First-principles data

Q: What does HSE06//r2SCAN+rVV10 give for Cl-terminated Ge(111) (one Cl per top Ge) with 1.6 O per nm² adsorbed (periodic surface cell, 1.25 nm² in area) (remark: a rebuilt layer, which a real surface needn't reach; r2SCAN+rVV10 missed its lab check on level shifts)?
A: The surface-modification-induced change in vacuum level relative to the electrostatic potential at the slab center is 0.11 eV.